With CHGNet 0.3.0 (machine-learned potential), we obtain for cubic ordered Cd0.75Zn0.25S (P-43m) (on the lattice of Cd3ZnSe4) a longitudinal wave velocity of the polycrystalline aggregate of 3.725 km s⁻¹, a shear sound speed (polycrystalline) of 1.861 km s⁻¹ and an elastic-constant Debye temperature TD of 204.2 K.